DFT results

According to phonons alone in r²SCAN, at 300 K, RhDy2Li [Fm-3m] has a mean free path of electrons at 300 K in r2SCAN of 8.3 nm.
At the phonons alone in r²SCAN, at 300 K level, Sc4O5 [I4/m] shows a mean free path of electrons at 300 K in r2SCAN of 5.1 nm.
At the phonons alone in r²SCAN, at 300 K level, Sn4GaDy3 [P-6] shows a mean free path of electrons at 300 K in r2SCAN of 9.8 nm.
At the phonons alone in r²SCAN, at 300 K level, PbHfLuC [P63mc] shows a mean free path of electrons at 300 K in r2SCAN of 14.6 nm.
At the phonons alone in r²SCAN, at 300 K level, SmNi2B2C [I4/mmm] shows a mean free path of electrons at 300 K in r2SCAN of 6.1 nm.
According to phonons alone in r²SCAN, at 300 K, TaHoB4 [P6/mmm] has a mean free path of electrons at 300 K in r2SCAN of 25.0 nm.
According to phonons alone in r²SCAN, at 300 K, monoclinic V6C5 [C2/m] has a mean free path of electrons at 300 K in r2SCAN of 4.9 nm.
At the phonons alone in r²SCAN, at 300 K level, Zn4CuCa [P-6m2] shows a mean free path of electrons at 300 K in r2SCAN of 7.5 nm.